MACE-MPA-0 (machine-learned potential) predicts that NaLa2CsTe4 [#10] has a VRH shear modulus G of 11.92 GPa, a VRH Young's modulus of 29.98 GPa, a VRH Poisson's ratio of 0.257, a polycrystalline longitudinal sound velocity of 2.772 km s⁻¹, a polycrystalline transverse sound velocity of 1.585 km s⁻¹ and an elastic Debye temperature θD of 151.7 K.